Simulation summary

- gas-phase reaction In(hfac) → In + hfac, hfac: hexafluoroacetylacetonato: ωB97M(2)//PBE0-D3(BJ) (remark: not checked against measurements; spin-orbit coupling is treated only roughly) bond dissociation enthalpy at 298 K 415.1 kJ mol⁻¹
- gas-phase reaction ReCl5 → ReCl4 + Cl: CCSD(T)//PBE0-D3(BJ) (remark: a ground state's spin is unsure) bond dissociation enthalpy at 298 K 253.7 kJ mol⁻¹
- gas-phase reaction La(allyl)3 → La(allyl)2 + allyl: ωB97M-V//PBE0-D3(BJ) (remark: not checked against measurements) bond dissociation enthalpy at 298 K 302.3 kJ mol⁻¹, Gibbs free energy of reaction at 298 K and 1 bar 248 kJ mol⁻¹, Gibbs free energy of reaction at 500 K and 1 bar 209 kJ mol⁻¹, Gibbs free energy of reaction at 700 K and 1 bar 170 kJ mol⁻¹
- the gas-phase reaction InCl2(OtBu) → InCl2 + OtBu: ωB97M-V//PBE0-D3(BJ) (remark: not checked against measurements) bond dissociation enthalpy at 298 K 295.3 kJ mol⁻¹, Gibbs free energy of reaction at 298 K and 1 bar 241 kJ mol⁻¹, Gibbs free energy of reaction at 500 K and 1 bar 201 kJ mol⁻¹, Gibbs free energy of reaction at 700 K and 1 bar 161 kJ mol⁻¹
- the gas-phase reaction Zr(NMe2)3(OMe) → Zr(NMe2)2(OMe) + NMe2: PBE0-D3(BJ) (remark: not checked against measurements) bond dissociation enthalpy at 298 K 348.0 kJ mol⁻¹, ΔS_rxn at 298 K and 1 bar 189 J/(mol K)
- gas-phase reaction Co(CO)2(NO)(PEt3) → Co(CO)2(NO) + PEt3: PBE0-D3(BJ) (remark: this method missed its lab check; the functionals disagree widely) bond dissociation enthalpy at 298 K 184.7 kJ mol⁻¹, ΔS_rxn at 298 K and 1 bar 191 J/(mol K)
- gas-phase reaction VEtCl3 → VCl3 + Et: PBE0-D3(BJ) bond dissociation enthalpy at 298 K 159.4 kJ mol⁻¹, ΔS_rxn at 298 K and 1 bar 181 J/(mol K)
- gas-phase reaction TaCpCl4 → TaCpCl3 + Cl: CCSD(T)//PBE0-D3(BJ) bond dissociation enthalpy at 298 K 321.2 kJ mol⁻¹
- the gas-phase reaction BiCl2Br → BiCl2 + Br: PBE0-D3(BJ) (remark: not checked against measurements) bond dissociation enthalpy at 298 K 252.6 kJ mol⁻¹, ΔS_rxn at 298 K and 1 bar 126 J/(mol K)
- gas-phase reaction YCp2H → YCp2 + H: CCSD(T)//PBE0-D3(BJ) (remark: not checked against measurements; the program warned about an electronic state) bond dissociation enthalpy at 298 K 315.7 kJ mol⁻¹
- the gas-phase reaction Al(guan)3 → Al(guan)2 + guan, guan: N,N'-diisopropyl-2-dimethylamidoguanidinato: r2SCAN-D4//PBE0-D3(BJ) (remark: not checked against measurements) bond dissociation enthalpy at 298 K 396.9 kJ mol⁻¹
- the gas-phase reaction TaF4Cl → TaF4 + Cl: ωB97M(2)//PBE0-D3(BJ) bond dissociation enthalpy at 298 K 414.5 kJ mol⁻¹